Simulation summary

| Crystal | Space group | Method | Result |
|---|---|---|---|
| C26H20CoN10S2 | C2/m | r2SCAN+rVV10 | volume per atom 10.2 Å³ per atom |
| Hf2Pd6Au | C2/m | r²SCAN | minimum Hf–Pd interatomic distance 2.74 Å; first-neighbor distance r(Pd–Pd) 2.78 Å; minimum Pd–Au interatomic distance 2.81 Å |